One impact of a neutral 25 eV Xe atom on Mo(110) surface with θ_O = 0.5 ML in threefold hollow sites and (2×1) order (incident along the normal, on a line that passes 0.97 Å from Mo 0.1 Å below the top and 1.70 Å from Mo at the top, slab at 0 K) was studied in PBEsol molecular dynamics (remark: not checked against measurements; one trajectory, not a mean), where its final kinetic energy of the scattered Xe atom equals 1.91 eV and its percentage of initial kinetic energy retained by the reflected xenon equals 7.7 %.